Q: What does PBEsol on HSE06 geometries give for Ca on Al's site in α-Al2O3 [R-3c] (charge +2, spin 3/2, about C3 symmetry, nucleus: Al with 6 O at 1.85 to 1.97 Å, 1.88 Å from the atom with the most spin, mean of 3 alike) (remark: the ground state is unsure; the isotropic part lacks core polarization)?
A: The ²⁷Al Fermi contact coupling A_iso is -3.17 MHz and the axial part b of the aluminum-27 hyperfine interaction (A∥ = A_iso + 2b) is 0.21 MHz.

Task: estimate the PBEsol on HSE06 geometries result for a substitutional Cr impurity at the Al site in wurtzite AlN (charge -1, spin 2, about C3v symmetry, nucleus: Al with 4 N at 1.88 to 1.90 Å, 5.36 Å from the atom with the most spin, mean of 6 alike) (remark: the isotropic part lacks core polarization).
Answer: ²⁷Al Fermi contact coupling A_iso 0.61 MHz and axial part b of the aluminum-27 hyperfine interaction (A∥ = A_iso + 2b) 0.14 MHz

Q: What does HSE06 hybrid DFT give for an Al–N defect pair (Al_Si–N_O) in tetragonal ZrSiO4 [I4_1/amd] (charge +3, spin 1/2, about C1 symmetry, nucleus: Al with 4 O at 1.70 to 1.81 Å, part of the defect, 2.94 Å from the atom with the most spin) (remark: the isotropic part lacks core polarization)?
A: The ²⁷Al Fermi contact coupling A_iso is -0.53 MHz and the axial part b of the aluminum-27 hyperfine interaction (A∥ = A_iso + 2b) is 0.68 MHz.

Task: estimate the r2SCAN on HSE06 geometries result for an Al–Y defect pair (Al_Hf–Y_Hf) in m-HfO2 (charge -1, spin 1/2, about C1 symmetry, nucleus: Al with 6 O at 1.85 to 2.16 Å, part of the defect, 1.88 Å from the atom with the most spin) (remark: this charge is never the stable one; the isotropic part lacks core polarization).
Answer: ²⁷Al Fermi contact coupling A_iso -12.7 MHz and axial part b of the aluminum-27 hyperfine interaction (A∥ = A_iso + 2b) 0.73 MHz